DFT results

At the PBEsol level, the copper platinum fluoride CuPtF6 (R-3) ([0001] axis strained by +2%, remaining dimensions unchanged) (remark: without LO-TO splitting) shows a highest optical phonon frequency at Γ of 552 1/cm.

According to PET-OMat-S (machine-learned potential), the hafnium titanium aluminum boride HfTi2AlB (P4/mmm) (lattice fixed to that of HfTi2InB) (remark: without LO-TO splitting) has a highest optical phonon frequency at Γ of 665 1/cm.

At the PBEsol level, hexagonal InGaO3 (P63/mmc) (at 3 GPa) (remark: without LO-TO splitting) shows a highest optical phonon frequency at Γ of 667 1/cm.

At the PBEsol level, V4As2CN (P-3m1) (remark: without LO-TO splitting) shows a highest optical phonon frequency at Γ of 671 1/cm.

At the SevenNet-l3i5 (machine-learned potential) level, cubic tungsten(VI) oxide (+3.6% equibiaxial strain in (111), other strain components zero) (remark: without LO-TO splitting) shows a highest optical phonon frequency at Γ of 508 1/cm.

According to HSE06, Cu3VS3Te (R3m) (remark: without LO-TO splitting) has a highest optical phonon frequency at Γ of 457 1/cm.

At the Stillinger-Weber (force field) level, Zn6SeSTe4 (I222) (remark: doubtful: it relaxed to a cell whose proportions differ from the given one's by over 8%; without LO-TO splitting) shows a highest optical phonon frequency at Γ of 389 1/cm.

According to HSE06, CuNbO3 (C2/m) (+2% biaxial strain in the (001) plane) (remark: without LO-TO splitting) has a highest optical phonon frequency at Γ of 933 1/cm.